Computed values

PdAu₅Cd (112) surface (Cm)
functional: RPBE
RPBE adsorption energy of H: 0.06 eV

TiTeSe₄ (Cmcm)
functional: optB86b-vdW
density ρ: 5.26 g/cc
DOS(EF): 0.082 per eV per atom